First-principles data

| compound | space group | system | functional | electron affinity [eV] |
|---|---|---|---|---|
| CsLaSTe(11-20) slab | R3m | 6.7 Å film | DFT (PBEsol) | 2.4 |
| Si$_{2}$CGe(100) slab | Fmm2 | 5.2 Å film | TM | 4.8 |
| Sc$_{4}$GeTe$_{4}$(110) slab | C2/m | 3.8 Å film | HSE06 hybrid DFT | 4.0 |
| MgCdS$_{2}$(100) slab | P-4m2 | 18.3 Å film | HLE17 | 4.5 |
| Pb$_{6}$STe$_{5}$(10-10) slab | P-3m1 | 7.8 Å film | r2SCAN meta-GGA | 4.1 |
| MgZrO$_{3}$(11-20) slab | R-3 | 10.7 Å film | r2SCAN meta-GGA | 2.6 |
| CuAsTe$_{3}$(100) slab | Cmc2$_{1}$ | 8.5 Å film | HISS | 4.2 |
| CaMgS2 | Cmcm | (001) surface, 8.2 Å film | r2SCAN meta-GGA | 1.6 |